* monoclinic RaCoF4 (space group P2_1): HSE06 theoretical direct band gap 5.13 eV, theoretical band gap including spin-orbit coupling 5.12 eV
* tetragonal Cu2Se (space group P42_12): r2SCAN α_s (opaque sample) 68 %, daylight transmittance of a 10 nm film 54 %, width of the hyperbolic frequency range 0.00 eV, mean imaginary part of the interband dielectric function from 800 to 2500 nm 8.2
* Sc4Ni2PdCu (space group R-3m): r2SCAN shear modulus of elasticity 45.2 GPa, elastic modulus (E) 119 GPa, transverse contraction ratio 0.32, mass per unit volume 5.87 g/cc, B 112 GPa, universal anisotropic index 0.00
* trigonal ScRh3Zn2 (space group P-3m1): r2SCAN (ρλ)_max (worst transport axis) 17.8 ×10⁻¹⁶ Ω m²
* tetragonal Y4Rh2IrCu (space group P4/mmm): r2SCAN mean atomic volume 20.1 Å^3/atom
* orthorhombic Ru3Al2Si (space group Cmmm): r2SCAN ΔE_f -0.76 eV/atom
* cubic WCr4Ga (space group F-43m): r2SCAN bulk modulus K 251 GPa
* orthorhombic ScZrZn3 (space group Cmcm): r2SCAN Bader volume averaged over Sc sites 13.0 Å3, Bader volume averaged over Zr sites 16.1 Å3, Bader volume averaged over Zn sites 20.0 Å3
* tetragonal Ba2Au3Zn4Sn (space group P-4m2): r2SCAN intraband plasma frequency 3.80 eV, √⟨v_F²⟩ 5.08 ×10⁵ m/s, interconnect figure of merit ρλ 19.2 ×10⁻¹⁶ Ω m², lowest plasma frequency ω_p 2.34 eV, maximum plasma energy ħω_p 4.35 eV, resistivity × MFP along the best axis 14.8 ×10⁻¹⁶ Ω m²
* tetragonal RaAc2PtO5 (space group P4/mbm): r2SCAN n(O 2p) per atom summed over filled states 4.8, O 2p-band center vs. VBM (occupied states) -2.87 eV
* hexagonal Ca2Cu3Al (space group P6_3/mmc): r2SCAN (ρλ)_max (worst transport axis) 21.5 ×10⁻¹⁶ Ω m²
* orthorhombic Ca2Pd3Al9 (space group Cmcm): r2SCAN partial DOS of Ca 3d states at E_F per eV and Ca atom 0.27, partial DOS of Pd 4d states at E_F per eV and Pd atom 0.062, partial DOS of Al 3p states at E_F per eV and Al atom 0.14
* orthorhombic Sc6Ni5Cu (space group Cmmm): r2SCAN imaginary part of the interband dielectric function at 0.5 eV 20, imaginary part of the interband dielectric function at 0.75 eV 14, imaginary part of the interband dielectric function at 1 eV 14, imaginary part of the interband dielectric function at 1.25 eV 9.0, imaginary part of the interband dielectric function at 1.5 eV 6.2, imaginary part of the interband dielectric function at 2 eV 6.5
* tetragonal RuAl14 (space group P4_2/mnm): r2SCAN shortest Al–Al distance 2.52 Å, d_NN(Ru–Al) 2.60 Å
* tetragonal FeCo2Ni9 (space group P4/mmm): r2SCAN iron electric field gradient (V_zz) -0.56 ×10²¹ V/m², asymmetry parameter of the electric field gradient at Fe 0.00, cobalt electric field gradient (V_zz) -5.62 ×10²¹ V/m², asymmetry parameter of the electric field gradient at Co 0.00, modulus of the cobalt nuclear quadrupole coupling e²Qq/h 57.1 MHz, highest ν_NQR(Co) 12.2 MHz
* cubic MgTaFe4 (space group F-43m): r2SCAN theoretical band gap including spin-orbit coupling 0.00 eV